Calculated properties

Q: What does PET-MAD-S 1.6 (machine-learned potential) give for the (100) surface of ScPdAuAg (I-4m2) (6.0 Å film)?
A: The surface energy is 1.42 J/m2.

Task: estimate the DFT-r2SCAN result for the (100) face of tetragonal FeRh2Sn (I4/mmm) (4.1-Å-thick slab).
Answer: surface energy 1.80 J/m2

Task: estimate the PET-OMat-S (machine-learned potential) result for the (110) face of cubic CoGaGe (F-43m) (5.9-Å-thick slab).
Answer: surface energy 1.11 J/m2

Task: estimate the optB86b-vdW result for the (10-10) surface of InSbTe2 (R-3m) (7.7 Å film) (remark: doubtful: it includes the strain energy of another functional's geometry).
Answer: surface energy 0.43 J/m2

Q: What does DFT-PBEsol give for the (100) face of monoclinic Nb4Ti (C2/m) (13.4-Å-thick slab)?
A: The surface energy is 2.61 J/m2.

Q: What does SCAN give for the (010) surface of CaO2 (Pna21) (7.2 Å film) (remark: doubtful: it includes the strain energy of another functional's geometry)?
A: The surface energy is 1.37 J/m2.

Q: What does optB88-vdW give for the (010) surface of La6Ru2Zn (C2/m) (10.5 Å film) (remark: doubtful: it includes the strain energy of another functional's geometry)?
A: The surface energy is 1.05 J/m2.

Q: What does vdW-DF3-opt2 give for the (001) face of monoclinic AuCa4Pt (C2/c) (10.9-Å-thick slab) (remark: doubtful: it includes the strain energy of another functional's geometry)?
A: The surface energy is 0.77 J/m2.

Q: What does DFT (LDA) give for the (010) face of orthorhombic Cu3NiPt (Imm2) (7.0-Å-thick slab) (remark: doubtful: it includes the strain energy of another functional's geometry)?
A: The surface energy is 2.18 J/m2.

Task: estimate the DFT-HSE06 result for the (101) surface of V5S4 (I4/m) (5.9 Å film) (remark: doubtful: it includes the strain energy of another functional's geometry).
Answer: surface energy 1.59 J/m2

Task: estimate the SG4 result for the (10-10) face of hexagonal CuIn3La3Pd2 (P-62m) (6.6-Å-thick slab) (remark: doubtful: it includes the strain energy of another functional's geometry).
Answer: surface energy 1.22 J/m2

Task: estimate the DFT-r2SCAN result for the (001) face of orthorhombic Au4Si (C2221) (3.9-Å-thick slab).
Answer: surface energy 1.22 J/m2

Task: estimate the DFT-HSE06 result for the (110) face of monoclinic Co2FeNi2Pt5 (P2/m) (4.6-Å-thick slab) (remark: doubtful: it includes the strain energy of another functional's geometry).
Answer: surface energy 2.03 J/m2

Task: estimate the DFT-r2SCAN result for the (010) face of monoclinic Au3Pd2Sn2 (C2/m) (3.5-Å-thick slab) (remark: doubtful: it includes the strain energy of another functional's geometry).
Answer: surface energy 0.90 J/m2

Task: estimate the r²SCAN+SOC result for the (10-10) face of hexagonal Ca3Ga3Ge2Pd (P-62m) (17.9-Å-thick slab).
Answer: surface energy 1.00 J/m2

Q: What does WC give for the (101) face of tetragonal Ga4HfV2 (I4/mmm) (16.0-Å-thick slab) (remark: doubtful: it includes the strain energy of another functional's geometry)?
A: The surface energy is 1.70 J/m2.

Q: What does DFT-PBEsol give for the (010) surface of Ag2CdSiS3Te (Cm) (11.8 Å film)?
A: The surface energy is 0.35 J/m2.

Task: estimate the DFT-PBEsol result for the (110) surface of In5S7 (C2/m) (10.8 Å film).
Answer: surface energy 0.45 J/m2

Q: What does DFT-r2SCAN give for the (010) face of monoclinic Pb4S5Sn (C2/m) (8.3-Å-thick slab)?
A: The surface energy is 0.23 J/m2.

Q: What does MACE-MPA-0 (machine-learned potential) give for the (101) surface of Sc3Au2Cu (P4/mmm) (6.3 Å film)?
A: The surface energy is 1.30 J/m2.

Q: What does DFT-HSE06 give for the (10-10) surface of La4AsTe3 (R-3m) (6.4 Å film) (remark: doubtful: it includes the strain energy of another functional's geometry)?
A: The surface energy is 0.92 J/m2.

Task: estimate the DFT-r2SCAN result for the (100) face of orthorhombic ordered PbSe0.5Te0.5 (Pmn21) (11.4-Å-thick slab).
Answer: surface energy 0.35 J/m2

Q: What does PET-OMat-S (machine-learned potential) give for the (001) surface of CaPdCd (Pnma) (8.4 Å film)?
A: The surface energy is 0.77 J/m2.

Task: estimate the r²SCAN+rVV10 result for the (110) face of cubic CrW3 (Fm-3m) (8.7-Å-thick slab) (remark: doubtful: it includes the strain energy of another functional's geometry).
Answer: surface energy 3.83 J/m2

Q: What does DFT-r2SCAN give for the (001) face of monoclinic Ca2Cu4Ga2La (C2/m) (16.1-Å-thick slab)?
A: The surface energy is 0.84 J/m2.

Task: estimate the DFT-PBEsol result for the (11-20) face of rhombohedral ordered Cd0.4Zn0.6S0.4Se0.6 (R3m) (4.0-Å-thick slab).
Answer: surface energy 0.31 J/m2

Task: estimate the HISS result for the (11-20) face of trigonal AgAuIn2Ni (P3m1) (6.6-Å-thick slab) (remark: doubtful: it includes the strain energy of another functional's geometry).
Answer: surface energy 0.93 J/m2

Task: estimate the DFT-HSE06 result for the (010) face of orthorhombic Ge2Pd2Pt (Cmc21) (20.4-Å-thick slab) (remark: doubtful: it includes the strain energy of another functional's geometry).
Answer: surface energy 1.02 J/m2

Q: What does DFT-HSE06 give for the (101) face of tetragonal In4PdY5 (P4/mmm) (10.3-Å-thick slab) (remark: doubtful: it includes the strain energy of another functional's geometry)?
A: The surface energy is 1.17 J/m2.

Q: What does DFT (LDA) give for the (110) face of tetragonal Hf2InMn (P4/mmm) (6.6-Å-thick slab) (remark: doubtful: it includes the strain energy of another functional's geometry)?
A: The surface energy is 2.11 J/m2.

Q: What does HSEsol give for the (11-20) face of rhombohedral Co4Pd (R-3m) (7.6-Å-thick slab) (remark: doubtful: it includes the strain energy of another functional's geometry)?
A: The surface energy is 1.83 J/m2.

Task: estimate the r²SCAN+SOC result for the (100) surface of Zr2PtSi2Ge (Pmn21) (8.1 Å film) (remark: doubtful: it includes the strain energy of another functional's geometry).
Answer: surface energy 1.59 J/m2